DFT results

Within r2SCAN, an In atom (bonded to 6 O at 2.05 to 2.28 Å) in amorphous InGaZnO4 (defect-free, quenched sample 6) (remark: such values missed their lab check, which had only other elements; a learned potential made the glass) is found to have a quadrupole coupling C_Q of ¹¹⁵In of 202 MHz and a field-gradient asymmetry η of 0.73.
Substitutional Cu on the Zn site neighboring a Zn vacancy in zinc monoxide (charge -2, spin 1/2, about Cs symmetry, nucleus: O with 4 Zn at 1.96 to 1.99 Å, 4.87 Å from the atom with the most spin, mean of 2 alike) was studied in HSE06, where its isotropic ¹⁷O hyperfine coupling a equals -1.16 MHz, its axial ¹⁷O hyperfine coupling b (A∥ = a + 2b) equals -0.38 MHz, its net spin on the atom (in its Voronoi cell) equals 0.002 electrons and its net p spin on the atom (in its PAW sphere) equals 0.001 electrons.
Within transition-state theory on r2SCAN+rVV10, the reaction Ru(acac)2(CO)2 → Ru(acac)2(CO)* + CO (Ru(acac)2(CO)2 = bis(acetylacetonato)dicarbonylruthenium) at a full inhibitor layer of acetic acid (bound by AcOH + OH* → C2H3O2* + H2O; 3.4 per nm²) on amorphous SiO2 with 4.1 OH per nm² (1.45 nm² cell, gas at 10 Pa) (remark: not checked against measurements; one patch of a glass that a learned potential made; the separated products may be too high; the slab has a lower form; with estimated vibrations) is found to have a Arrhenius activation energy of desorption of the gaseous product (250 °C) of 0.38 eV, a log10 of the prefactor of desorption of the gaseous product in s⁻¹ (250 °C) of 15.8 and a log10 of the rate constant of desorption of the gaseous product in s⁻¹ (250 °C) of 12.1.
the reaction cyclo[CCH2CHCHCHCHCHCH]* → CH2CCHCHCHCHCHCH* on Al-terminated θ-CuAl2(001) was studied in rev-vdW-DF2, where its C-C distance in the transition state (breaking bond) equals 2.05 Å, its magnitude of the transition state's imaginary frequency (rigid slab) equals 390 cm-1, its net Bader charge on the adsorbate in the transition state equals -3.02 e and its zero-point correction to the forward barrier equals -0.07 eV.
the reaction Al(N(CH3)2)(acac)* → Al(N(CH3)2)* + acac* on Al-terminated RuAl(100) (acac: acetylacetonate) was studied in optB88-vdW//rev-vdW-DF2 (remark: the same calculation in rev-vdW-DF2 missed its lab check), where its activation barrier from the adsorbed reactant equals 1.65 eV.
Within RPBE on rescaled r2SCAN geometries, an unsupported 0.77-nm-thick nanosheet with (100) faces, made of nickel monosilicide (Pnma) (atomic layers: 12, termination: Si on Ni (both surfaces), as-cut outer layer spacing: 0.87 Å, adsorbate: F (ordered, top surface), coverage: 5.4 atoms/nm², temperature: 300 K, current direction: [010]) (remark: not checked against measurements) is found to have a ballistic conductance per width of 5.66 G₀/nm, a ballistic conductance per cross-sectional area of 0.562 ×10¹⁵ S/m², a ratio to the bulk's ballistic conductance per area of 0.998, a ratio to the bulk's conductivity (at the same constant relaxation time) of 0.584 and a ratio to the clean film's ballistic conductance (along the same crystal direction) of 0.897.
Within PBE0-D3(BJ)/SMD//B3LYP-D4, the aqueous cleavage of the Si-C bond of Si(OH)3-C(SiH3)3 (a cluster model of SiC or SiCO) by HF (3 further explicit waters, etchant at 1 mol/L, associative path) (remark: this method missed its lab check; the change with temperature is unreliable; rough, as its top isn't a saddle) is found to have a log10 of the Eyring rate per bond in s⁻¹ (80 °C, 1 mol/L of etchant) of -3.7.
Within r2SCAN+rVV10, an antipolar o-Hf0.5Zr0.5O2 (100) film (Pbca, freestanding, 5 cation layers thick) (indices in the a, b, c = 10.0, 5.2, 5.1 Å setting, Hf/Zr alternating plane by plane, adsorbate-free) (remark: not checked against measurements) is found to have an effective coordination number in cation layer 1 (counted from the face with the higher vacuum level) of 4.7, an effective coordination number in cation layer 2 (counted from the face with the higher vacuum level) of 6.9, an effective coordination number in cation layer 3 (counted from the face with the higher vacuum level) of 6.9, an effective coordination number in cation layer 4 (counted from the face with the higher vacuum level) of 6.8 and an effective coordination number in cation layer 5 (counted from the face with the higher vacuum level) of 5.4.
A Ga atom (bonded to 4 O; 3.88 Å from the defect) at an O vacancy (charge +2; the missing O was bonded to 1 Ga and 3 Zn; nearest metals Ga at 2.5 Å, Zn at 2.6 Å, Zn at 2.7 Å, Zn at 2.8 Å and Ga at 3.6 Å) in amorphous Ga-Zn-O with Ga:Zn = 1:1 was studied in r2SCAN (remark: such values missed their lab check; a learned potential made the glass; includes a lasting rearrangement of the glass), where its quadrupole coupling C_Q of ⁷¹Ga equals 19.2 MHz and its field-gradient asymmetry η equals 0.05.
the dissociation of gaseous W(NH3) into W and NH3 was studied in CCSD(T)//ωB97X-D3(BJ) (remark: not checked against measurements; a ground state's spin is unsure), where its bond dissociation energy at 0 K equals 1.05 eV.
the gas-phase reaction dmbd → CH3C(CH2)CCH2 + CH3 (dmbd: 2,3-dimethylbutadiene) was studied in r2SCAN+rVV10//PBE0-D3(BJ), where its reaction enthalpy at 298 K equals 344.2 kJ/mol.
Within HSE06 on r2SCAN+rVV10 geometries, antipolar o-HfO2 (Pbca) with 12.5% of cation sites occupied by In and 12.5% by Nb (stress-free, Hf24In4Nb4O64 SQS supercell, one configuration) (remark: not checked against measurements) is found to have a computed band gap (counting any defect levels) of 4.5 eV.
Within ωB97X-D3(BJ), gaseous LaCl2I⁻ (doublet, anion of: dichloroiodolanthanum) is found to have a La-Cl distance (center to ligand) of 2.675 Å, a La-I distance of 3.008 Å, a Cl-La-Cl angle of 119 degrees, a smallest Cl-La-I angle of 120 degrees and a largest Cl-La-I angle of 121 degrees.
the gas-phase dissociation GeCl2(SMe2)⁻ (in loosely held pieces) → GeCl(SMe2) + Cl⁻ was studied in ωB97M-V//ωB97X-D3(BJ) (remark: not checked against measurements), where its dissociation energy at 0 K equals 1.45 eV.
Within HSE06, N at an interstitial site neighboring N at an interstitial site in 4H-carborundum (polytype: 4H, defect charge: +1, total spin: 1/2, approx. defect point group: C1) (remark: this charge is never the stable one) is found to have a net spin on all the C atoms of 0.41 electrons, a net spin on all the N atoms of 0.38 electrons and a net spin on all the Si atoms of 0.21 electrons.
Within rev-vdW-DF2//r2SCAN+rVV10, the removal of one surface atom as GeBr(g) on initially bare Ge(100), with buckled dimers (p(2×2)), after adsorbing 3.1 Br per nm² (1.28 nm² cell) (remark: not checked against measurements; an upper bound) is found to have a removal energy (at the easiest site found, with any ligands taken from the surface) of 3.67 eV.
Within rev-vdW-DF2, the H-transfer step from adsorbed SiH2Cl to the Rh(211) surface, SiH2Cl* → SiHCl* + H* is found to have a Si-H distance in the transition state (breaking bond) of 2.06 Å, a magnitude of the transition state's imaginary frequency (rigid slab) of 134 cm-1, a net Bader charge on the adsorbate in the transition state of 0.48 e and a zero-point correction to the forward barrier of -0.02 eV.
Within r2SCAN on HSE06 geometries, Al on Ga's site next to a vacancy of Ga in wurtzite GaN (P63mc) (charge -2, spin 1/2, about C1 symmetry, nucleus: N with 3 Ga at 1.92 to 1.93 Å, with the most spin) is found to have a quadrupole coupling eQVzz/h of ¹⁴N of 3.58 MHz and a net spin on the atom (in its Voronoi cell) of 0.788 electrons.
Slip by 1/6[-1-12] on (111) in PbSe (Fm-3m) was studied in PBEsol on r2SCAN geometries (remark: not checked against measurements; the crystal is soft or unstable, so it depends on the cell's height), where its unstable stacking fault energy (relaxed only along the normal) equals 332 mJ/m² and its fault energy after the whole slip (relaxed only along the normal) equals 290 mJ/m².
rutile TiO2 with 1 Ba_Ti and 1 V_O per 16-f.u. cell (energetically most favorable arrangement found, stress-free (P1), referred to the ideal rutile cell with a ≤ b) was studied in LDA (remark: not checked against measurements; the rutile cell is partly reconstructed; the rutile cell can't hold a distortion that may lower it; undoped rutile TiO2 comes out much too soft; includes local shifts around the defects), where its mean polar displacement of Ti along a equals 0.157 Å, its mean polar displacement of Ti along b equals 0.035 Å and its mean polar displacement of Ti along c equals 0.037 Å.
Within B3LYP-D4/C-PCM, the second intermediate in the aqueous cleavage of the Si-O bond of SiF3-OSi(OSiH3)3 (a cluster model of SiO2) by water (3 further explicit waters, in pure water, associative path; at this point: adduct) is found to have a Si-O distance (bond to the leaving group) of 1.659 Å.
Pca2₁ ZrO2 with 6.25% Er on cation sites, compensated by vacancies on 1.56% of O sites (σ = 0, Zr30Er2O63 SQS (one configuration), monodomain, direction 1 = longest axis, direction 3 = +P defined from the fluorite structure) was studied in PBEsol (remark: not checked against measurements), where its piezoelectric constant e33 equals -1.38 C/m², its piezoelectric constant e31 equals -1.14 C/m², its piezoelectric constant e32 equals -1.65 C/m², its piezoelectric constant e15 equals -0.18 C/m² and its piezoelectric constant e24 equals 0.76 C/m².
Within r2SCAN, Si dangling bond back-bonded to two Si and one O near the HfO2/Si(001) interface (0.6 Å into the Si from interface 2, the lower (001) face of Si against HfO2, total charge 0, reaction: Si-H + H′2 → Si-H′ + HH′) (remark: one path at one site in one model; the same calculation in HSE06 missed its lab check) is found to have an energy of the transition state relative to the neutral passivated site alone and H2 in the gas of 2.15 eV.
a neutral Sn atom interacting with a neutral Cs atom in vacuum (lowest-energy electronic state found) was studied in scalar-relativistic r2SCAN, where its energy of the next electron configuration found above the lowest (0.35 Å apart) equals 0.21 eV, its energy of the next electron configuration found above the lowest (0.4 Å apart) equals 0.18 eV, its energy of the next electron configuration found above the lowest (0.6 Å apart) equals 0.43 eV, its energy of the next electron configuration found above the lowest (0.7 Å apart) equals 0.12 eV, its energy of the next electron configuration found above the lowest (0.8 Å apart) equals 0.06 eV and its energy of the next electron configuration found above the lowest (0.9 Å apart) equals 0.38 eV.
Within HSE06+rVV10 on r2SCAN+rVV10 geometries, one Ru atom on free-standing pristine monolayer 1T-TiS2 (remark: not checked against measurements; assumes that the spin changes freely) is found to have a barrier to pass through the sheet from where it lands of 1.64 eV and a barrier to pass through the sheet from its deepest site of 1.72 eV.
Within transition-state theory on r2SCAN-D4//PBE0-D3(BJ) with Lindemann falloff, the gas-phase reaction Ir(EtCp)(chd) → Ir(CH3)(chd) + cyclo[C(CH2)CHCHCHCH] (chd: 1,3-cyclohexadiene) (remark: the same calculation in ωB97M-V missed its lab check on main-group rates; the saddle lies below the separated products) is found to have a log10 of the rate constant in s⁻¹ (300 °C, in 100 Pa of N2) of -14.7.
a Ga DB (As_2O back-bonded) near Al2O3/GaAs(001) with Ga termination (0.8 Å into the GaAs from interface 1, the upper cation-terminated (001) face of GaAs against Al2O3, total charge 0, reaction: Ga-H + HF → Ga-F + H2) was studied in HSE06 (remark: one path at one site in one model; the start was held apart, and is no minimum; not checked against measurements), where its energy of the initial state relative to the neutral passivated site alone and HF in the gas equals 0.94 eV.
an O vacancy with added 2 F near the interface of Al2O3 on GaN(0001) (GaN(0001)/a-Al2O3, Ga face, interface 1, distance 0.8 Å into a-Al2O3) was studied in r2SCAN (remark: one site in one model; not checked against measurements), where its binding energy (positive if bound) relative to 2 free F atoms (charge 0 before and after) equals 10.95 eV and its binding energy (positive if bound) relative to 2 free F atoms (Fermi level at the CBM of GaN) equals 10.95 eV.
Within optB88-vdW//rev-vdW-DF2, the CHC* → CH* + C* step on silicon-terminated C54-TiSi2(111) (remark: the same calculation in rev-vdW-DF2 missed its lab check; the surface itself rearranges) is found to have an activation barrier from the adsorbed reactant of 0.75 eV.
The reaction N-H* + SiMe(NMe2)3 → N-SiMe(NMe2)2* + HNMe2 (first ligand exchange) on β-Si3N4(0001) substrate with reactive-site densities of 6.0 NH2/nm² and 6.0 NH/nm² (cell cross-section 1.50 nm² parallel to the surface) was studied in rev-vdW-DF2//r2SCAN+rVV10 (remark: not checked against measurements), where its adsorption energy before reaction (negative if bound) equals -0.55 eV, its reaction energy (from the separated reactants to the separated products) equals -0.29 eV, its reaction energy (from the separated reactants to the adsorbed products, before desorption) equals -0.60 eV and its desorption energy of the gaseous product equals 0.32 eV.
Within CCSD(T)//ωB97X-D3(BJ), the gas-phase dissociative electron attachment e⁻ + W(OMe)2 → W(OMe) + OCH3⁻ (remark: not checked against measurements; a ground state's spin is unsure) is found to have a thermochemical threshold energy at 0 K of 3.65 eV.
Within PBE0-D4//rev-vdW-DF2, solid Sb4O6 (SMILES [O]1[Sb]2[O][Sb]3[O][Sb]1[O][Sb]([O]2)[O]3) (molecular crystal, space group Fd-3m, 2 formula units per primitive cell) (remark: the same calculation in rev-vdW-DF2 missed its lab check on differences between like compounds; melting and decomposition are ignored) is found to have a log10 of the vapor pressure in Pa (25 °C) of -27.0, a log10 of the vapor pressure in Pa (550 °C) of -0.3, a log10 of the vapor pressure in Pa (600 °C) of 0.5, a log10 of the vapor pressure in Pa (650 °C) of 1.2 and a sublimation temperature at a vapor pressure of 1 Torr of 990 K.